Calculated properties

Within r2SCAN on r2SCAN+rVV10 geometries, a free-standing (011) film of 8 cation layers cut from polar orthorhombic (Pca21) HfO2 (polar axis c, with 2 H2O taken up on each face and 1 × (H⁺ taken off on the positive face and H⁺ added on the negative face) per 37 Å² cell) (remark: not checked against measurements; sensitive to the arrangement of H) is found to have an E_vac(P+ face) − E_vac(P− face) of 1.38 eV. Within r2SCAN on r2SCAN+rVV10 geometries, an unsupported 5-cation-layer (111) slab cleaved from ferroelectric o-ZrO2 (Pca21) (polar axis ∥ c, 1 O_ads (peroxide)/46 Å² on each face) (remark: not checked against measurements; it may have no barrier to the lower form; only metastable) is found to have an E_vac(P+ face) − E_vac(P− face) of -1.89 eV. a free-standing (001) film of 6 cation layers cut from polar orthorhombic (Pca21) Hf0.5Zr0.5O2 (polar axis c, Hf and Zr in alternate planes, with 2 × (O replaced by NH) on each face per 26 Å² cell, faces named by its polarization as cut) was studied in HSE06 on r2SCAN+rVV10 geometries (remark: not checked against measurements; the film left that phase as it relaxed, and what it became depends on the search; sensitive to the arrangement of H), where its E_vac(P+ face) − E_vac(P− face) equals 0.00 eV.